[HSE06] cubic Y2O3 (space group Ia-3), Ge on Y's site next to a vacancy of O, charge 0, spin 1/2, on the Y site with 6 O at a mean 2.28 Å, about C1 symmetry, nucleus: Y with 5 O at 2.16 to 2.35 Å, 3.68 Å from the atom with the most spin (remark: this charge is never the stable one; the isotropic part lacks core polarization): smallest-magnitude principal component of A(⁸⁹Y) = -9.60 MHz, ⁸⁹Y principal hyperfine coupling constant (intermediate in magnitude) = -9.75 MHz, largest-magnitude principal component of A(⁸⁹Y) = -15.7 MHz
[HSE06] A-type La2O3, defect pair of nitrogen substituting for oxygen and yttrium substituting for lanthanum, charge 0, spin 1/2, on the O site with 6 La at a mean 2.73 Å, about Cs symmetry, nucleus: Y with 6 O at 2.24 to 2.73 Å and 1 N at 2.69 Å, part of the defect, 2.69 Å from the atom with the most spin (remark: the isotropic part lacks core polarization): smallest-magnitude principal component of A(⁸⁹Y) = 2.86 MHz, ⁸⁹Y principal hyperfine coupling constant (intermediate in magnitude) = 4.22 MHz, largest-magnitude principal component of A(⁸⁹Y) = 4.66 MHz
[HSE06] corundum (Al2O3), defect pair of yttrium substituting for aluminum and a hydrogen interstitial defect, charge 0, spin 1/2, about C1 symmetry, nucleus: Y with 6 O at 2.06 to 2.29 Å, part of the defect, 2.78 Å from the atom with the most spin (remark: this charge is never the stable one; the isotropic part lacks core polarization): smallest-magnitude principal component of A(⁸⁹Y) = 2.04 MHz, ⁸⁹Y principal hyperfine coupling constant (intermediate in magnitude) = 2.15 MHz, largest-magnitude principal component of A(⁸⁹Y) = 2.30 MHz